{"formula": "Rh(CH₂CHCH₂)(CO) adsorbed on the Rh (211) facet", "xc": "rev-vdW-DF2", "shortest bond from adsorbate Rh to surface Rh [Å]": 2.58, "shortest bond from adsorbate C to surface Rh [Å]": 2.00, "longest Rh-C bond length within the adsorbate [Å]": 2.43, "longest C-C bond length within the adsorbate [Å]": 1.45, "C-O bond length within the adsorbate [Å]": 1.18}